First-principles data

[r2SCAN] CsCl-type NiAl(100), Ni termination, smooth bare surface, (1×1) surface cell (remark: not checked against measurements): fraction of electrons reflected into a different band = 0.03
[HSE06-D3(BJ)//r2SCAN+rVV10] amorphous Si₃N₄ with 4.3 × 10¹⁴ F/cm² and 4.3 × 10¹⁴ NH/cm², reaction HfCp(NMe2)3 → Hf(C5H5)(NMe2)2* + NMe2* (opening one of the surface's Si-N bonds; HfCp(NMe2)3 = (cyclopentadienyl)tris(dimethylamido)hafnium), 1.16 nm² supercell (remark: r2SCAN+rVV10 missed its lab check on barriers; a higher saddle may lie on the way; crowded by its periodic images; its edge-sharing tetrahedra may be unusually reactive; one patch of a glass that a learned potential made; the saddle covers only part of the step; the slab has a lower form): apparent barrier (transition state vs. separated reactants) = -0.89 eV
[r2SCAN+rVV10] NiCl₂(10-14) surface, reaction Ni* + 2 Cl* + Hacac(g) → Ni vacancy + NiCl(acac)(g) + HCl(g) at a top Ni atom (originally bonded to 5 Cl), 1.44 nm² surface cell (remark: this method missed its lab check on which materials etch): ΔE_rxn per atom removed (overall reaction) = 3.10 eV
[PBE0-D3(BJ) on r2SCAN+rVV10 geometries] amorphous carbon-doped silicon oxide (SiCOH) with a methyl/Si molar ratio of two thirds (represented by Si₂₇C₁₈O₄₅H₅₄), reaction Si-O + H2S → Si-SH + H-O of one molecule with one Si-O bond, one site selected for low final-state energy, d(Si–O) = 1.64 Å, ∠Si–O–Si = 134°, attacked Si with 3 O and 1 C neighbors, leaving O with 2 Si (remark: not checked against measurements; the glass is a bond-switching model; includes a lasting rearrangement of the glass): E(pre-reaction complex) − E(empty glass) − E(free molecule) = -0.16 eV